First-principles data

## BaIn (P-1, #2)
rMS-RPBEl results
remark: doubtful: it includes the strain energy of another functional's geometry
ΔHf: -0.4 eV atom⁻¹

## La2PdNiSb2 (P-6m2)
PBEsol results
ΔHf: -1.0 eV atom⁻¹